First-principles data

Within PBE, rock-salt RbCl (Fm-3m) (on the lattice of KCl) is found to have a mean distance to the nearest neighbour of 3.191 Å and a mean distance from the Rb site to its 6 nearest neighbours of 3.191 Å.

ZnMgO2 (R-3m, rhombohedral) (+1.2% shear, axes [11-20] and [1-100]) was studied in PBE, where its mean distance to the nearest neighbour equals 2.131 Å, its shortest distance from Mg to its first shell of neighbours equals 2.114 Å and its longest distance from Mg to its first shell of neighbours equals 2.147 Å.

Within PBE, a 2D slab of Mo3TiSe4Te4 is found to have a mean distance to the nearest neighbour of 2.625 Å, a height between the outermost atoms of 3.857 Å, a lattice constant a of 6.972 Å and a mean distance from the Mo site to its 6 nearest neighbours of 2.681 Å.

Within PBE, TiSnPb2O6 (Pmm2, orthorhombic) (+1.6% biaxial strain in (001), no Poisson relaxation) is found to have a mean distance to the nearest neighbour of 2.052 Å, a shortest distance from Ti to its first shell of neighbours of 1.724 Å and a longest distance from Ti to its first shell of neighbours of 1.724 Å.

B2 PdCu (Pm-3m, cubic) (+2% biaxial strain in (001), no Poisson relaxation) was studied in PBEsol, where its mean distance to the nearest neighbour equals 2.600 Å, its shortest distance from Pd to its first shell of neighbours equals 2.600 Å and its longest distance from Pd to its first shell of neighbours equals 2.600 Å.

IrScSi3 (I4mm, tetragonal) (under uniaxial strain of +4.5% in the [110] direction, other dimensions fixed) was studied in PBEsol, where its mean distance to the nearest neighbour equals 2.454 Å, its shortest distance from Si to its first shell of neighbours equals 2.302 Å and its longest distance from Si to its first shell of neighbours equals 2.547 Å.

Within PBEsol, NbVHfN3 (Imm2, orthorhombic) (lattice fixed to that of HfTiNbN3) is found to have a mean distance to the nearest neighbour of 2.128 Å and a mean distance from the V site to its 6 nearest neighbours of 2.178 Å.

CdBrI (P-4m2, tetragonal) was studied in PBE+D3(BJ) (remark: doubtful), where its mean distance to the nearest neighbour equals 2.725 Å and its lattice constant c equals 11.94 Å.

A 2D slab of GeSiCS was studied in PBEsol, where its mean distance to the nearest neighbour equals 1.964 Å, its height between the outermost atoms equals 3.814 Å, its lattice constant a equals 3.304 Å and its mean distance from the Ge site to its 3 nearest neighbours equals 2.085 Å.

Pt8GeSi7 (Pm, monoclinic) (+1.5% shear, axes [100] and [001]) was studied in PBEsol, where its mean distance to the nearest neighbour equals 2.426 Å, its shortest distance from Ge to its first shell of neighbours equals 2.474 Å and its longest distance from Ge to its first shell of neighbours equals 2.894 Å.

VZrN2 (P4/mmm, tetragonal) (lattice fixed to that of ZrNbN2) was studied in PBEsol, where its mean distance to the nearest neighbour equals 2.231 Å and its mean distance from the V site to its 6 nearest neighbours equals 2.232 Å.

Within PBEsol, ZnSb (zinc monoantimonide) (Pbca, orthorhombic) (lattice fixed to that of CdSb) is found to have a mean distance to the nearest neighbour of 2.785 Å and a mean distance from the Zn site to its 5 nearest neighbours of 2.857 Å.

TiPd2Mg (P4/mmm) (on the lattice of TiPd2Zn) was studied in PBEsol, where its mean distance to the nearest neighbour equals 2.666 Å and its mean distance from the Mg site to its 10 nearest neighbours equals 2.716 Å.

SnSi7C8 (P3m1, trigonal) (+2.4% biaxial strain in (0001), no Poisson relaxation) was studied in r²SCAN, where its mean distance to the nearest neighbour equals 1.907 Å, its shortest distance from C to its first shell of neighbours equals 1.851 Å and its longest distance from C to its first shell of neighbours equals 2.065 Å.

AlInScN3 (P3m1, trigonal) (lattice fixed to that of ScGaAlN3) was studied in PBEsol, where its mean distance to the nearest neighbour equals 2.097 Å and its mean distance from the In site to its 6 nearest neighbours equals 2.215 Å.

A 2D slab of GaS (gallium(II) sulfide) (uniaxially strained in-plane by -0.75%, normal to a shortest lattice vector) was studied in PBEsol (remark: doubtful), where its mean distance to the nearest neighbour equals 2.321 Å and its shortest distance from Ga to its first shell of neighbours equals 2.321 Å.